Simulation summary

Si(110) surface covered with adsorbed hydrogen, reaction GeCl2(g) + H* → GeHCl2* (insertion in a surface bond) at a surface Si atom, slab model with a 1.25 nm² lateral cell
functional: rev-vdW-DF2//r²SCAN+rVV10
remark: not checked against measurements
reactant adsorption energy (negative if bound): -0.49 eV
energy change on going from the separated reactants to the product: -0.62 eV

bare a-InGaZnO4, N atom (bonded to 2 C and Ti, and to Zn of the surface) of intact adsorbed Ti(NMe2)4, coverage 0.86 × 10¹⁴ cm⁻²
functional: r²SCAN+rVV10
remark: one small patch, and a learned potential made the glass; at best metastable, as a reacted form is lower
smallest bond length d(N–C): 1.47 angstrom
longest N–C bond length: 1.48 angstrom
bonded N–Ti distance: 2.11 angstrom
adsorbate–surface N–Zn bond length: 2.03 angstrom
height along the surface normal, measured from the adsorbate-free slab's topmost heavy atom: 0.5 angstrom

OH-terminated amorphous SiO2 (4.1 OH nm⁻²), reaction [C2H3O2]* + Ru(acac)2(CO)2 → [C2H3O2]Ru(acac)2(CO)* + CO (Ru(acac)2(CO)2 = bis(acetylacetonato)dicarbonylruthenium) at a full inhibitor layer of acetic acid (bound by AcOH + OH* → C2H3O2* + H2O; 3.4 per nm²), less one molecule per cell,, 1.45 nm² surface unit cell, gas-phase pressure of 10 Pa
functional: transition-state theory on HSE06-D3(BJ)//r²SCAN+rVV10
remark: not checked against measurements; an unconfirmed saddle; one patch of a glass that a learned potential made; the slab has a lower form; with estimated vibrations
lg(k/s⁻¹) for the reaction starting from the adsorbed state, 250 °C: -13.2

Ru (Fm-3m, #225), substitutional Mn solute on the Ru site at a coherent (111) twin boundary
functional: DFT (r2SCAN)
manganese Bader net charge at the nearest site to the fault plane: 0.71 e
nearest-neighbor distance of Mn on the site nearest the fault plane: 2.667 angstrom
Q_Bader(Mn), far from the fault: 0.71 e
shortest interatomic distance to Mn at a site far from the fault: 2.696 angstrom
ΔV_rel at a site remote from the fault plane: 0.1 Å3

fluorinated monoclinic HfO2(-111), with 18.3 F per nm², one impact of a neutral 25 eV Ar atom, incident along the normal, aimed at a point 0.1 Å from the middle of the widest gap between the top atoms, on a line that passes 1.73 Å from F 1.0 Å above the top and 1.85 Å from F 0.3 Å above the top, slab at 0 K
functional: r²SCAN molecular dynamics
remark: one trajectory, not a mean
final kinetic energy E_k of the atoms left behind after a 181 fs simulation: 7.39 eV
rise in the system's potential energy when the run ends at 181 fs: 7.61 eV
energy transferred to the surrounding solid, modelled by damping, over the full 181 fs trajectory: 2.16 eV